Simulation summary

Si(100)-(2×1) with 0.5 ML NH₂ and 0.5 ML H (one of each on every dimer, NH₂ all on one side of the row), band of the N-H stretch of weakly hydrogen-bonded NH bonded to two Si (one mode per cell) at the reacting site after the step N-H* + SiMe3(NMe2) → N-SiMe3* + HNMe2, cell area 1.2 nm² by rev-vdW-DF2 (remark: not checked against measurements; the product may have lower forms) → IR band intensity per simulation cell (electric field along the surface normal) 0.4 km/mol
α-cristobalite SiO2(101) with 4.9 single silanols per nm², band of the Si-O stretch of OH bonded to Si (mixed with the motion of the slab's own bonds; the higher in wavenumber of 2 such; 3 modes per cell) at the reacting site after the step O-MoCl4* + BEt3 → O-MoEtCl3* + BEt2Cl (earlier: MoCl5 binds at O-H and loses Cl as HCl), 1.6 nm² cell by r²SCAN+rVV10 (remark: not checked against measurements; the product may have lower forms) → IR band intensity per simulation cell (electric field along the surface normal) 16 km/mol